Computed values

formula	system	functional	remark	C_Q(¹⁷O) [MHz]
melt-quenched amorphous InGaZnO4 (quench rate 3 K/ps)	O atom (bonded to 2 Ga and 1 Zn; 2.99 Å from the defect) at an O vacancy (charge +2; the missing O was bonded to 1 In, 1 Ga and 2 Zn; nearest metals Zn at 2.2 Å, In at 2.5 Å, Ga at 2.7 Å, Zn at 3.0 Å and In at 3.5 Å)	LAK on r2SCAN geometries	such values missed their lab check; a learned potential made the glass; includes a lasting rearrangement of the glass	4.00